r2SCAN meta-GGA gives Ga₃Al₅N₈ in #21 a median energy of the optical transitions of 9.415 eV.

HSE06 hybrid DFT predicts that InCd₂NaS₄ in #38 has a median energy of the optical transitions of 6.615 eV.

DFT-LDA gives Xe in #194 a median energy of the optical transitions of 9.565 eV and an energy relative to the bcc structure of -12.13 meV/atom.

HSE06+BSE gives CaSnN2 in P4/nmm a median energy of the optical transitions of 5.480 eV.

r2SCAN meta-GGA predicts that WMoLu₂N₆ in #146 has a median energy of the optical transitions of 3.935 eV.

DFT (PBEsol) gives body-centered cubic Ag₃PO₄ (+1.6% [001] uniaxial strain) a median energy of the optical transitions of 6.436 eV, an energy relative to the unstrained cell of 0.459 meV/atom and a uniaxial stress, positive in tension of 0.780 GPa.

DFT (PBEsol) predicts that Al₃BNP₃ in #8 (-2% biaxial strain parallel to (010)) has a median energy of the optical transitions of 4.591 eV, an energy relative to the unstrained cell of 9.984 meV/atom and a mean in-plane stress, positive in tension of -5.104 GPa.

SCAN gives HfTa2WO10 in P4 (at 10 GPa) a median energy of the optical transitions of 7.889 eV.